Simulation summary

| Compound | System | Method | Remark | Impurity segregation energy at the most favourable site with respect to a substitutional lattice site in bulk IrAl (negative = exothermic) [eV] |
|---|---|---|---|---|
| Co substituting for Al at the Σ5 (310)[001] symmetric tilt grain boundary in CsCl-type IrAl | one solute atom per 0.85 nm² | RPBE | not checked against measurements | -0.12 |